{"compound": "amorphous InGaZnO4", "system": "O atom (neighbours Ga at 1.88 Å (which has 5 O), Zn at 2.00 Å (5 O), In at 2.10 Å (5 O), In at 2.17 Å (5 O)), defect-free, quenched sample 1, 1 eV broadening, energy scale calibrated to ZnO's measured peak", "method": "r²SCAN with a full core hole", "remark": "not checked against measurements; a learned potential made the glass", "absolute height of the 1st of 3 peaks in the oxygen K-edge absorption spectrum [Mb]": 0.69, "σ_peak (O K-edge, 2nd of 3 peaks) [Mb]": 1.07, "O K-edge NEXAFS cross section at the 3rd of 3 maxima [Mb]": 1.08}
{"compound": "beta-Si3N4", "system": "C_N–C_Si complex, charge +2, C1 but nearly Cs symmetry, local vibrational mode: the 3rd highest of 3, shared by the defect's C and C, in a phonon gap", "method": "RPBE at r²SCAN's lattice", "remark": "its lab check passed, but had no case like this; may lie within the host's longitudinal optical band", "harmonic frequency [1/cm]": 736}
{"compound": "wurtzite ZnO", "space_group": "P6_3mc", "system": "Cu_Zn–Si_Zn complex, charge +1", "method": "r2SCAN", "remark": "such values missed their lab check, which had only other elements", "defect-induced change in the 2p binding energy of one zinc atom 2.9 Å from the center of the defect (initial-state model, relative to the perfect crystal) [eV]": 0.53, "defect-induced change in the 2p binding energy of one zinc atom 3.5 Å from the center of the defect (initial-state model, relative to the perfect crystal) [eV]": 0.21, "defect-induced change in the 2p binding energy of one zinc atom 3.6 Å from the center of the defect (initial-state model, relative to the perfect crystal) [eV]": 0.75, "defect-induced change in the 2p binding energy of one zinc atom 3.9 Å from the center of the defect (initial-state model, relative to the perfect crystal) [eV]": 0.72, "defect-induced change in the 2p binding energy of one zinc atom 4.0 Å from the center of the defect (initial-state model, relative to the perfect crystal) [eV]": 0.31, "initial-state ΔEB(Zn 2p), defective minus perfect crystal, for a single atom 4.1 Å from the defect centre (lower signed value of 2 site types there) [eV]": 0.13}
{"compound": "hydroxylated α-Al2O3(0001) slab carrying 15.3 bridging OH groups per square nanometer of surface", "system": "surface O atom (bonded to H and 2 Al, and to Ge of the adsorbate; donating 2 H bonds to O; 0.1 Å above the adsorbate-free surface's top heavy atom) beside intact adsorbed GeH2, coverage 0.73 per nm²", "method": "r²SCAN ΔSCF on r²SCAN+rVV10 geometries", "remark": "its lab check passed, but had no case like this", "oxygen 1s ionisation energy referred to the adsorbate-free surface's vacuum level after calibration against a single measured line [eV]": 536.29, "oxygen 1s core-electron binding energy shift (ΔCEBE) from the same level in the substrate [eV]": 2.05, "O 1s BE shift from the substrate line (initial-state part only) [eV]": 1.82, "relaxation contribution to the O 1s chemical shift with respect to the substrate peak [eV]": 0.23}
{"compound": "cyclo[C(C(CH2)2)CH(O)CHC(C)CHCH](ads) + O(ads) → cyclo[C(C(CH)(CH2))CH(O)CHC(C)CHCH](ads) + OH(ads) on Ru(0001)", "method": "rev-vdW-DF2", "C–H distance in the transition state, breaking bond [Å]": 1.50, "H–O distance in the transition state, forming bond [Å]": 1.25, "ν_imag of the transition state (magnitude, slab frozen) [1/cm]": 1573, "net QTAIM charge on the adsorbate in the transition state [e]": -2.23, "zero-point energy correction to the forward activation energy [eV]": -0.19}
{"compound": "Ge_Sn defect in a free-standing SnO monolayer", "method": "HSE06", "q at EF = E_VBM + Eg/2 [e]": 0.00, "highest stable charge state [e]": 2, "minimum stable charge state [e]": 0.00}
{"compound": "zinc-blende SiGe", "system": "B_Ge–V_Si complex, an ordered alloy, net spin 2 μB at charge -1 and 1 μB at charge -2", "method": "HSE06", "remark": "the spin is unsure; the pair isn't bound at some charges; from an extrapolated curve; such barriers missed their lab check, and real ones can be far lower", "classical electron trapping barrier from configuration-coordinate potential energy curves, defect charge -1 before capture [eV]": 0.01, "ΔEb for hole capture, q = -2 (classical, from potential energy curves along the configuration coordinate) [eV]": 1.13}
{"compound": "one Pt atom replacing one Si atom 4.4 Å under the Si-terminated (111) face of TiSi2 in the C54 structure", "system": "axes a < b < c", "method": "RPBE on rescaled rev-vdW-DF2 geometries", "remark": "the same calculation in rev-vdW-DF2 missed its lab check on pure metals; the clean surface is partly reconstructed", "Pt-for-Si substitution energy vs. solid platinum and silicon [eV]": 0.22}
{"compound": "a-SiO2 (4.1 OH/nm²)", "system": "methoxo(methyl)bis(methylcyclopentadienyl)hafnium adsorbed on a full inhibitor layer of acetic acid (bound by AcOH + OH* → C2H3O2* + H2O; 3.4 per nm²), 1.45 nm² cell", "method": "transition-state theory on HSE06-D3(BJ)//r²SCAN+rVV10", "remark": "not checked against measurements; one patch of a glass that a learned potential made; the slab has a lower form; with estimated vibrations", "Arrhenius activation energy of molecular desorption at 250 °C [eV]": 0.80, "lg(k_des/s⁻¹), molecular desorption, T = 150 °C": 9.2, "lg(k_des/s⁻¹), molecular desorption, T = 250 °C": 11.1, "lg(k_des/s⁻¹), molecular desorption, T = 350 °C": 12.3}
{"compound": "Co", "space_group": "P6_3/mmc", "system": "Sc_Co at a basal <a>-type edge dislocation, Burgers vector 1/3⟨11-20⟩, line along ⟨1-100⟩, glide plane (0001), one defect per 8.7 Å of line", "method": "RPBE", "distance between Sc and its closest neighboring atom at the core [Å]": 2.55, "Löwdin atomic charge of Sc at the dislocation core [e]": 0.07, "Hirshfeld moment on the Sc atom at the dislocation core [μB]": 0.37, "distance from the dislocation core center to the most stable site [Å]": 2.2, "ΔV/V (Voronoi) of its most favorable site in the clean core [%]": 5.4}
{"compound": "clean RuAl(110)", "system": "surface Al atom (bonded to 6 Ru and 4 Al, and to Cl and Mo of the adsorbate; 0.2 Å below the adsorbate-free surface's top heavy atom) beside intact adsorbed MoO2Cl2, coverage 1.00 per nm²", "method": "RPBE ΔSCF on r²SCAN+rVV10 geometries", "remark": "its lab check passed, but had no case like this; partly dissociated, with a bond stretched by over 18%; at best metastable, as a reacted form is lower", "aluminum 2p3/2 core-electron binding energy shift (ΔCEBE) from the same level in the substrate [eV]": 0.57}
{"compound": "WSe2/MoSe2/WSe2 trilayer with AbA BcB CaC stacking (bottom to top)", "system": "sites lettered from the bottom, anions in capitals, strained to a common lattice", "method": "HSE06 on r²SCAN+rVV10 geometries", "remark": "not checked against measurements", "vacuum-aligned VBM at Γ (upper-side vacuum) [eV]": -5.434, "proportion of the valence-band-edge state localised in layer 1 from the bottom [%]": 17, "proportion of the valence-band-edge state localised in layer 2 from the bottom [%]": 49, "proportion of the valence-band-edge state localised in layer 3 from the bottom [%]": 34, "conduction band minimum at K relative to the top vacuum level [eV]": -3.837, "contribution of layer 1 from the bottom to the conduction band minimum [%]": 0.00}
{"compound": "amorphous Ga2O3", "system": "Ga atom (bonded to 4 O; to 5 O without the defect; 2.12 Å from the defect) at an O vacancy (charge 0; the missing O was bonded to 3 Ga; nearest metals Ga at 1.4 Å, Ga at 1.6 Å, Ga at 2.1 Å, Ga at 3.0 Å and Ga at 3.4 Å)", "method": "LAK on r²SCAN geometries", "remark": "such values missed their lab check; a learned potential made the glass", "⁷¹Ga QCC (C_Q) [MHz]": 24.3}
{"compound": "gaseous Fe(C4H6)", "system": "name: (butadiene)iron", "method": "CCSD(T)//ωB97X-D3(BJ)", "remark": "not checked against measurements; a ground state's spin is unsure", "EA (adiabatic) [eV]": 0.51, "negative-ion vertical detachment energy [eV]": 0.58}
{"compound": "monolayer of MoS2", "system": "one impact of a neutral 5 eV Cl atom, incident along the normal, on a line that passes 1.44 Å from S at the top and 1.89 Å from S at the top, slab at 0 K, at the moment of the greatest force on the projectile", "method": "RPBE on r²SCAN geometries", "remark": "not checked against measurements; one trajectory, not a mean", "potential energy with respect to the substrate at rest and the projectile at infinite separation [eV]": 4.16}
{"compound": "hafnon (HfSiO4)", "system": "point defect V_O, net spin 0 μB at charge -2 and 1 μB at charge -3", "method": "HISS", "remark": "the spin is unsure; a lower electronic state was found; such barriers missed their lab check, and real ones can be far lower", "classical electron trapping barrier from configuration-coordinate potential energy curves, defect charge -2 before capture [eV]": 0.02, "electron capture barrier from Marcus theory (initial charge state -2) [eV]": 0.02}
{"compound": "wurtzite AlN carrying Zn on the cation sublattice at 8.33% site occupancy and O on the anion sublattice at 8.33% site occupancy", "system": "stress-free, one quasi-random Al44Zn4N44O4 cell, single domain", "method": "r²SCAN+rVV10", "remark": "not checked against measurements", "elastic stiffness coefficient c11 (Voigt notation) [GPa]": 382, "elastic stiffness coefficient c12 (Voigt notation) [GPa]": 136, "elastic stiffness coefficient c13 (Voigt notation) [GPa]": 108, "elastic stiffness coefficient c33 (Voigt notation) [GPa]": 371, "elastic stiffness coefficient c44 (Voigt notation) [GPa]": 112}
{"compound": "TiAl", "space_group": "P4/mmm", "system": "glide on (111) with slip vector 1/2[1-10], under 3% tensile strain along the plane's normal, counting the work against that constant stress", "method": "r2SCAN", "remark": "not checked against measurements", "peak restoring shear stress from the GSFE curve, normal-only relaxation [GPa]": 9.75}
{"compound": "the gas-phase ion-pair formation e⁻ + W(CO)3(NH3) → W(CO)2(NH3)⁻ + CO⁺ + e⁻", "method": "ωB97M-V//ωB97X-D3(BJ)", "remark": "not checked against measurements", "thermochemical threshold Eth(0 K) [eV]": 16.25}
{"compound": "Σ33 (714)[11-2] symmetric tilt grain boundary in diamond-cubic Si", "method": "r2SCAN", "remark": "not checked against measurements; may depend on the cell's size", "work of separation (W_sep) [J m-2]": 2.76}
{"compound": "LaF3 bulk phase", "space_group": "P-3c1", "system": "etch reaction LaF3(s) + iPrOH(g) → LaF2(OiPr)(g) + HF(g)", "method": "r²SCAN+rVV10", "overall ΔE per removed atom [eV]": 5.21}
{"compound": "elementary step *ZnF → *Zn + *F on Rh(111)", "method": "harmonic transition-state theory on RPBE//rev-vdW-DF2", "log10(kf/s⁻¹) at 200 °C": 2.1, "log10(kf/s⁻¹) at 300 °C": 3.9, "log10(kf/s⁻¹) at 400 °C": 5.1, "300 °C reverse rate constant per site at unit coverages, log10(k/s⁻¹)": 12.6}
{"compound": "dissociation of adsorbed CH3NHCH2CH2 into adsorbed CH3NHCH2CH and H on Ni(111)", "method": "harmonic transition-state theory on RPBE//rev-vdW-DF2", "log10(kf/s⁻¹) at 200 °C": 7.5, "log10(kf/s⁻¹) at 300 °C": 8.5, "log10(kf/s⁻¹) at 400 °C": 9.2, "300 °C reverse rate constant per site at unit coverages, log10(k/s⁻¹)": 7.7}
{"compound": "anatase (TiO2)", "system": "point defect Fe_Ti, charge +1, spin 3/2, about D2d symmetry, nucleus: O with 3 Ti at 1.93 to 1.97 Å, 4.24 Å from the atom with the most spin, mean of 8 alike", "method": "HSE06", "remark": "a lower, rearranged state exists", "¹⁷O A-tensor eigenvalue of smallest magnitude [MHz]": 0.09, "intermediate-magnitude principal value of the ¹⁷O hyperfine tensor [MHz]": 0.11, "¹⁷O HFC principal value Aii (greatest in magnitude) [MHz]": -0.55, "A_iso^core(¹⁷O) [MHz]": 0.06}